{"formula": "(101̄0)-oriented iron palladium surface", "sg": "#166", "case": "thickness t = 3.9 Å", "xc": "PBE", "vacuum work function [eV]": 4.55}
{"formula": "AcCl3", "sg": "P63/m", "xc": "r²SCANh", "calculated largest energy gap near the Fermi level [eV]": 6.375, "calculated gap between the highest occupied and lowest unoccupied levels [eV]": 6.375}
{"formula": "aluminum chloride", "sg": "#12", "case": "two-dimensional crystal, 1L", "xc": "PBE+rVV10L", "calculated Eg [eV]": 5.61}
{"formula": "TaNbCN", "sg": "#156", "xc": "PW91", "calculated Eg [eV]": 0.00}
{"formula": "BiCu", "sg": "#194", "xc": "WC", "calculated Eg [eV]": 0.00, "experiment": "band gap 0 eV (NiAs type, a metal, no gap)"}
{"formula": "(101)-oriented t-zirconia surface", "case": "thickness t = 8.8 Å", "xc": "PBEsol", "surface energy [J/m^2]": 1.16, "experiment": "ZrO2 (tetragonal, P42/nmc): mean surface energy 0.9 J/m² (nanostructure, surface enthalpy, nanocrystalline samples, area from XRD crystallite size, oxide melt solution calorimetry)"}
{"formula": "(100)-oriented Zn₅Se₄Te surface", "sg": "#119", "case": "thickness t = 8.3 Å", "xc": "LDA", "IP [eV]": 5.56}
{"formula": "NbMoSe₄", "sg": "#8", "case": "two-dimensional crystal, 1L", "xc": "rev-vdW-DF2", "average DOS within approximately ±0.2 eV of the Fermi level [states/eV per atom]": 0.693}
{"formula": "(010)-oriented W₂MoGe₃Si₃ surface", "sg": "#8", "case": "thickness t = 7.0 Å", "xc": "PBEsol", "remark": "doubtful: it includes the strain energy of another functional's geometry", "surface energy [J/m^2]": 2.23}
{"formula": "niobium monohydride", "case": "thin (001)-oriented layer, with a thickness of about 8 Å", "xc": "PBEsol", "average DOS within approximately ±0.2 eV of the Fermi level [states/eV per atom]": 0.825}
{"formula": "YPbPS", "sg": "P4/mmm", "xc": "PET-OMAD-S (machine-learned potential)", "remark": "without LO-TO splitting", "highest Γ-point phonon frequency [cm^-1]": 210}
{"formula": "Mo₂SeTe₃", "sg": "#156", "case": "Br(Se), 1/4 substitution", "xc": "PBE+D3(BJ)", "remark": "doubtful", "M_tot per cell [μB]": 0.275, "largest on-site spin moment [μB]": 0.073}
{"formula": "GaAl₆As₅Sb₂", "sg": "#8", "case": "neutral V(Al) (site 2 of 6), 42 atoms per supercell", "xc": "r2SCAN", "avg. 1NN radial relaxation around the defect (+ outward, − inward) [Å]": -0.308, "maximum atomic displacement in the host lattice [Å]": 0.378}
{"formula": "Si₂Se₃S", "sg": "#1", "xc": "PBE+D3(BJ)", "mixing energy relative to SiSe₂ and SiS₂ in the C2/c structure [meV/atom]": 3.675}
{"formula": "CaLi₂", "sg": "#141", "case": "Ba(Ca), 1/8 substitution", "xc": "PET-MAD-S 1.6 (machine-learned potential)", "energy of substitution [eV]": 0.16}
{"formula": "KNa₄Ba", "sg": "#187", "case": "Hf(Na) (site 1 of 3), x_Hf = 12.5%", "xc": "PBEsol", "average DOS within approximately ±0.4 eV of the Fermi level [states/eV per atom]": 0.969}
{"formula": "Sn5GeSi2", "sg": "I-42m", "xc": "PBEsol", "calculated Eg [eV]": 0.00}
{"formula": "(100)-oriented SnGeO₄ surface", "sg": "#65", "case": "thickness t = 9.8 Å", "xc": "RPBE", "electron affinity [eV]": 7.01}
{"formula": "Hf2Ge", "sg": "I4/mcm", "case": "neutral Hf vacancy, 24-atom cell, Hf-rich", "xc": "r2SCAN", "remark": "doubtful: it includes the strain energy of another functional's geometry", "energy of formation [eV]": 4.31}
{"formula": "spinel Zn2SnO4", "sg": "Fd-3m", "case": "neutral Zn vacancy, 28-atom cell, from the pure elements", "xc": "PBE", "energy of formation [eV]": 5.47}
{"formula": "TaNb₃O₁₀", "sg": "#6", "xc": "PBE", "remark": "doubtful", "direction-averaged hole mass mh (harmonic mean) [mₑ]": 5.130}
{"formula": "(010)-oriented InGaS₃ surface", "sg": "#8", "case": "thickness t = 3.8 Å", "xc": "HSE06@PBE", "electron affinity [eV]": 3.64}
{"formula": "SrHfBi₆", "sg": "#123", "xc": "PBEsol", "average DOS within approximately ±0.4 eV of the Fermi level [states/eV per atom]": 0.594}
{"formula": "LaSi2TaO8", "sg": "I-4m2", "xc": "PBE", "remark": "doubtful", "direction-averaged hole mass mh (harmonic mean) [mₑ]": 1.354}